| Crystal | Symmetry | Method | Electron-phonon coupling λ with 0.1 electrons per atom in r2SCAN | Logarithmic mean energy of the phonons that couple with 0.1 electrons per atom in r2SCAN [meV] | Superconducting temperature by anisotropic theory with 0.1 electrons per atom in r2SCAN [K] | Superconducting temperature with 0.1 electrons per atom in r2SCAN [K] |
|---|---|---|---|---|---|---|
| orthorhombic HfSnS₃ | Pnma | r2SCAN meta-GGA | 0.97 | 8.3 | 6.3 | 6.1 |